AM05 gives AlAgF6 (R-3) (-3% strain applied along the [0001] axis) a calculated band gap Eg of 0.00 eV.
PBEsol gives InAl4Sb2As3 (I-4m2) a V/N of 26.3 Å3/atom.
r2SCAN+D3(BJ) gives Bi4S3Te3 (Cm) (under biaxial strain of -1.5% in the (0001) plane) a V/N of 29.8 Å3/atom.
HSE06 predicts that Cs2AuP (Cmcm) has a calculated band gap Eg of 1.40 eV.
HSE06 gives BaZn2Bi2 (P-3m1) (remark: doubtful: it includes the strain energy of another functional's geometry) a ΔHf of -0.47 eV/atom.
PBEsol predicts that MgScZn (P4/nmm) has a bulk modulus B0 of 58 GPa.
TM predicts that B2 RhFe (Pm-3m) (on the lattice of RhGa) has a DOS near EF (about ±0.2 eV) of 1.001 states/eV per atom, a mean carrier speed at the Fermi energy of 3.045 10⁵ m/s, a spin polarisation near the Fermi level of -81.54 % and a largest local magnetic moment (spin contribution) of 3.209 μB. Experiment gives unstrained RhFe (CsCl type, Pm-3m) an ordered moment of 3.2 μB (for Fe, ferromagnetic phase, above transition, neutron diffraction).
WC predicts that TaNb2Co8Al (R3m) (FM) has a DOS near EF (about ±0.4 eV) of 1.329 states/eV per atom and a largest local magnetic moment (spin contribution) of 0.011 μB.
rev-vdW-DF2 gives TiMnTe4 (C2/m) a V/N of 26.0 Å3/atom.
HSE06 predicts that Au2Mn (I4/mmm) has a calculated band gap Eg of 0.00 eV.
LDA predicts that Co3C (R-3c) has a net spin moment of 0.59 μB per atom.
LDA gives C10H6I6N2O2 (P-1) a hole conductivity effective mass (directional harmonic mean) of 1.636 m_e.
r2SCAN predicts that Pb2Mg2SSe3 (P4mm) has a V/N of 24.8 Å3/atom.
HLE17 predicts that ZrP2O6H2 (P-3m1) (-1.6% biaxial strain in the (0001) plane) (remark: doubtful) has a hole conductivity effective mass (directional harmonic mean) of 2.288 m_e.
HSE03 predicts that CrPt5 (Pm) (+2.4% strain applied along the [010] axis) has a V/N of 15.5 Å3/atom.
r2SCAN gives RhMnNi2Se8 (C2/m) (at p = 4 GPa) (remark: not the ground state) a DOS near EF (about ±0.4 eV) of 0.352 states/eV per atom, a spin polarisation near the Fermi level of 5.04 % and a largest local magnetic moment (spin contribution) of 3.239 μB.
PBEsol gives LiLa2NbO6 (P21/c) (under biaxial strain of +1.2% in the (001) plane) an E(ε) − E(0) of 1.720 meV/atom and an average of the two in-plane principal stresses (tension taken as positive) of 1.850 GPa.
rMS-RPBEl predicts that Ta2Mn3Al (P4/mmm) (under biaxial strain of -3.6% in the (110) plane) has a V/N of 13.0 Å3/atom.
PBEsol predicts that Ti2MoCN2 (I4mm) (at p = 8 GPa) has a V/N of 9.4 Å3/atom.
GW (G0W0@r2SCAN) gives rhombohedral S (R-3) (at p = 1.5 GPa) a calculated band gap Eg of 3.57 eV. Measurements on S (Fddd) at ambient pressure find a band gap of 2.6 eV (300 K).
r2SCAN gives MoWTiHf2N5 (Imm2) a calculated band gap Eg of 0.00 eV.
r2SCAN predicts that Y3Co7Au2 (R-3m) has a DOS near EF (about ±0.4 eV) of 0.789 states/eV per atom, a spin polarisation near the Fermi level of -50.32 % and a largest local magnetic moment (spin contribution) of 1.721 μB.
AM05 predicts that KBaTeF (P4/nmm) has a calculated band gap Eg of 2.23 eV.
PET-MAD-S 1.6 (machine-learned potential) gives K2NaBi (P63/mmc) a V/N of 39.8 Å3/atom.
PBEsol gives ScGeIO6 (P312) (remark: doubtful: the cell's symmetry or starting geometry may have kept it from a lower structure) a median energy of optical excitations of 5.808 eV.
SevenNet-0 (machine-learned potential) predicts that La2NiAuGe4 (Amm2) has a polycrystalline shear modulus in the Voigt-Reuss-Hill approximation of 20.52 GPa, a VRH-averaged elastic modulus E of 57.13 GPa, a Poisson's ratio (Voigt–Reuss–Hill average) of 0.392, a polycrystalline longitudinal sound velocity of 3.772 km/s, a shear sound speed (polycrystalline) of 1.589 km/s and a Debye temperature from elastic constants of 193.8 K.
PBEsol gives Ru2Sn3Pb (Fmm2) (remark: without LO-TO splitting) a highest optical phonon frequency at Γ of 221 cm⁻¹.
PET-OMat-S (machine-learned potential) predicts that La2W2C3 (C2/m) has a bulk modulus B0 of 138 GPa.
WC gives Rb2Se5 (C2/m) a calculated direct band gap of 0.600 eV.
LDA gives Ca2AuO2I (R-3m) (under biaxial strain of +0.75% in the (10-10) plane) a V/N of 20.2 Å3/atom.
MACE-MPA-0 (machine-learned potential) gives V2Cr2C3 (C2/m) a bulk modulus B0 of 260 GPa.
rVV10 predicts that C4H12Br4FeAs (F-43m) (at p = 2 GPa) has a net spin moment of 0.23 μB per atom.